DFT results

r²SCAN-L run on TiZr2Si2 in P4/mbm finished: ΔEf = -0.82 eV/atom
r²SCAN+D4 run on BaCa₂N₈Sr in No. 3 (remark: doubtful: it includes the strain energy of another functional's geometry) finished: ΔEf = -0.69 eV/atom
r²SCAN+D3(BJ)-ATM run on MgHgS2 in Pmc21 finished: ΔEf = -0.98 eV/atom
MACE-MPA-0 (machine-learned potential) run on CaO₆PbSnSr in No. 7 finished: ΔEf = -2.14 eV/atom